crystal; system; functional; remark; reaction energy to the separated products [eV]; product desorption energy from the most stable adsorption geometry found [eV]
RuAl(110) at a terrace F density of 1.0 per nm²; etch step *RuF + *F → RuF2(g) (the Ru is an adatom, and takes F from the terrace), 1.00 nm² surface cell; rev-vdW-DF2//r2SCAN+rVV10; "not checked against measurements; its electronic state is in doubt; r2SCAN+rVV10's magnetism here may be an artefact; the open-shell product is less sure"; 4.80; 4.78